DFT results

Crystal; Symmetry; Case; Theory; Theoretical energy gap [eV]; lab value
C54 titanium disilicide; No. 70; -; HSE06 hybrid DFT; 0.00; band gap = 0 eV (face-centred orthorhombic, a metal, no gap)
CaYSeS; No. 123; superlattice with a 1 + 1 repeat; optB88-vdW; 0.00; -
Ca2Pt2Al; No. 71; -; r2SCAN meta-GGA; 0.00; -
BaPt2Cu2Au; No. 66; -; HSE06 hybrid DFT; 0.00; -